{"compound": "clean Rh(111)", "system": "reaction Hf(NMe2)4 → C8H23HfN4* + H* (by C-H scission; Hf(NMe2)4 = tetrakis(dimethylamido)hafnium) at a full inhibitor layer of (dimethylamino)trimethylsilane (bound by SiMe3(NMe2) → SiC5H14N* + ½ H2; 2.0 per nm²), 0.99 nm² cell", "method": "r²SCAN+rVV10", "remark": "r2SCAN+rVV10's magnetism here may be an artefact", "Bader atomic charge of the Rh atom taking part in the reaction, at the transition state [e]": 0.02, "Bader atomic charge of the C atom taking part in the reaction, at the transition state [e]": 0.32, "Bader atomic charge of the H atom taking part in the reaction, at the transition state [e]": -0.04}